[r²SCAN] elemental silicon (space group Fd-3m), ordered Ga-for-Si substitution (1 per 16 Si sites), Si15Ga (F-43m), uncharged cell, pure shear stress on (111) along [11-2], other stresses zero (remark: on a k-mesh that may miss the band edges): calculated band gap (from the highest filled to the lowest empty level, so zero if the guest adds carriers, at 17.5% shear strain) = 0.00 eV, calculated band gap (from the highest filled to the lowest empty level, so zero if the guest adds carriers, at 21% shear strain) = 0.00 eV, calculated band gap (from the highest filled to the lowest empty level, so zero if the guest adds carriers, at 24.5% shear strain) = 0.00 eV, calculated band gap (from the highest filled to the lowest empty level, so zero if the guest adds carriers, at 28% shear strain) = 0.00 eV, calculated band gap (from the highest filled to the lowest empty level, so zero if the guest adds carriers, at 31.5% shear strain) = 0.00 eV, calculated band gap (from the highest filled to the lowest empty level, so zero if the guest adds carriers, at 35% shear strain) = 0.00 eV